Computed values

AlClBr$_{2}$ (space group No. 1)
functional: rVV10
atomic volume: 26.0 Å3/atom